formula, symmetry, measured, method, remark, formation energy [eV/atom]
rhombohedral Ba4MgTe5, #166, -, HSE06, doubtful: it includes the strain energy of another functional's geometry, -1.78
tetragonal Ga4PAsSb2, #82, -, LDA, doubtful: it includes the strain energy of another functional's geometry, -0.22
rhombohedral In2SnSb, #160, -, r2SCAN, -, 0.06
tetragonal TaNbPdNi, #99, -, r2SCAN, -, -0.26
rhombohedral Sr2AuP, #166, -, WC, doubtful: it relaxed to a cell whose proportions differ from the given one's by over 8%, -0.83
monoclinic Rb2Na4Ag2SO3, #6, -, HSE06, -, -0.94
rhombohedral Sr6Ca2N4Se, #160, -, r2SCAN+D3(BJ)-ATM, -, -0.95
tetragonal Co3Ir3Ni2Si4, #121, -, LDA, -, -0.39
InGa6N5As2, R3m, -, optB86b-vdW, doubtful: it includes the strain energy of another functional's geometry, -0.29
LiNbO3-type ZnSnO3, #161, -, SCAN+rVV10, -, -1.81
tetragonal LaRhGe, #109, -, r2SCAN, -, -0.97
rhombohedral Hf2GaZn3, #166, -, MS2, doubtful: it includes the strain energy of another functional's geometry, -0.34
cubic Ba2ZrTiO6, #225, -, r2SCAN+rVV10, -, -3.62
monoclinic KLaTi2O6, #12, -, PBEsol, -, -3.06
RuTiCN, Amm2, -, PET-OMat-S (machine-learned potential), -, -0.28
rhombohedral V2PtC, #160, -, RPA@PBEsol, doubtful: it includes the strain energy of another functional's geometry, -0.57
monoclinic Ba3Hf3Sb5P, #8, -, r2SCAN, -, -0.98
orthorhombic SnGe4, #74, -, PET-OMat-S (machine-learned potential), -, 0.04
orthorhombic Mg4Te3Se, #38, -, PBEsol, -, -0.88
monoclinic MgH4O2Cl2, #12, formation enthalpy = -1279.1 kJ/mol (298 K), PBEsol, -, -1.42
orthorhombic Zr2TaRu6Al3, #65, -, HSE06, -, -0.90
orthorhombic Ge2N2O, #36, -, r2SCAN+D3(BJ), doubtful: it includes the strain energy of another functional's geometry, -0.69
trigonal Mg2VI6, #162, -, r2SCAN+D3(BJ)-ATM, -, -1.34
orthorhombic InTaO4, #65, -, WC, doubtful: it includes the strain energy of another functional's geometry, -2.38
tetragonal ZrAuIn2, #123, -, MACE-MPA-0 (machine-learned potential), -, -0.37
rhombohedral Zr3C, #167, -, LDA, doubtful: it includes the strain energy of another functional's geometry, -0.39
Cs3Li3As2, R-3m, -, MACE-MPA-0 (machine-learned potential), -, -0.45
Cu2GaAlO4, P-3m1, -, PBEsol, -, -1.77
trigonal Zn3S2Se, #157, -, PET-OMat-S (machine-learned potential), -, -0.77
tetragonal Ni3Zn, #123, -, MACE-MPA-0 (machine-learned potential), -, -0.10
tetragonal AgCu2Ti, #119, -, PBEsol, -, 0.04
rhombohedral RbAgF2, #166, -, LDA, -, -1.85